Calculated properties

- C15 HfZn2 in Fd-3m: PBEsol Hf spin magnetic moment m_s 0.34 Bohr magnetons
- C14 HfMn2 in P63/mmc: revPBE+D3 Hf spin magnetic moment m_s 0.10 Bohr magnetons, Mn spin magnetic moment m_s 1.03 Bohr magnetons